Compound	Space group	Method	Density of states within about 0.4 eV of the Fermi level [states/eV per atom]
trigonal PtSe₁₀Ti₄	P-3m1, trigonal	DFT (LDA)	0.378